Calculated properties

When tetragonal MnRu₂PtNi₄ (P4/mmm, tetragonal) (in the MnCo₂PtNi₄ lattice) is calculated with PBEsol, the elastic constant C13 is 256.7 GPa, the elastic constant C33 is 425.6 GPa, the elastic constant C44 is 188.2 GPa, the largest spin moment on one atom is 2.108 μB, the Poisson's ratio (Hill average) is 0.311 and the longitudinal speed of sound in a polycrystal is 6.407 km/s. We ran OFR2 on V2RuPt (Cmmm) and found that its calculated band gap is 0.00 eV. We ran LDA on PtWSe4 (C2/m) and found that its density of states within about 0.2 eV of the Fermi level is 0.511 states/eV per atom. We ran HSE06 on tetragonal ordered CaIn₀.₅Ga₀.₅N (P4mm, tetragonal) and found that its calculated band gap is 0.00 eV. When tetragonal RhPdAs (P4/nmm, tetragonal) (+0.8% [100] uniaxial strain) is calculated with LDA, the density of states within about 0.2 eV of the Fermi level is 0.143 states/eV per atom, the energy relative to the unstrained cell is 0.434 meV/atom and the uniaxial stress, positive in tension is 1.189 GPa. When triclinic C₁₆H₄Cl₄N₄ (P1̄, triclinic) is calculated with r2SCAN+D3(BJ), the longest distance from H to its first shell of neighbours is 1.082 Å. We ran BEEF-vdW on cubic LaSn (Pm3̄m, cubic) and found that its density of states within about 0.2 eV of the Fermi level is 1.490 states/eV per atom and its mean Fermi velocity is 3.515 10⁵ m/s. We ran PBE0-1/3 on Ag2MnWO6 (R3) and found that its onset of strong absorption (10 per μm) is 4.184 eV, its reflectance at 589 nm is 16.48 %, its refractive index at 589 nm is 2.367, its extinction coefficient at 589 nm is 0.000, its refractive index at 193 nm is 2.322 and its extinction coefficient at 193 nm is 1.589. When triclinic C₁₇H₁₅NO₄ (P1, triclinic) is calculated with LDA (remark: doubtful: it includes the strain energy of another functional's geometry), the energy of formation is -0.18 eV per atom. We ran LDA on Cs2InBiI6 (R3) and found that its calculated band gap is 0.44 eV. When rhombohedral Ba₆Ni₅O₁₅ (R32, rhombohedral) ((101̄0)-plane biaxial strain: -1%) is calculated with HSE06, the calculated band gap is 2.39 eV. When monoclinic Rb₂KI₃Br₆ (C2/m, monoclinic) is calculated with rSCAN, the calculated band gap is 2.13 eV. When Zr4Cu4Si3Ge (Pm) is calculated with r2SCAN+rVV10, the density of states within about 0.4 eV of the Fermi level is 0.409 states/eV per atom. As measured, NiTiO3 (ilmenite, R-3) at ambient pressure has an ordered moment of 2.25 μB (for Ni). When ilmenite NiTiO3 (R-3) (at 12 GPa) is calculated with PBEsol+SOC, the largest spin moment on one atom is 1.477 μB and the largest orbital moment on one atom, in size is 0.133 μB. When cubic CaSiO₃ perovskite ((001)-plane biaxial strain: -0.75%) is calculated with LDA, the mean electron mass is 0.40 electron masses. We ran PET-OMat-S+D3(BJ) (machine-learned potential) on Ga3In4As4Sb3 (R3m) (at 4 GPa) and found that its volume is 26.8 Å³ per atom.